Computed values

compound  symmetry  lab value  method  calculated minimum vertical gap between the valence and conduction bands [eV]  volumetric mass density [g/cc]
calcium tungstate  I41/amd  CaWO4 (scheelite, I41/a): density = 6.1 g/cm³ (specific gravity)  r2SCAN0  7.25  5.36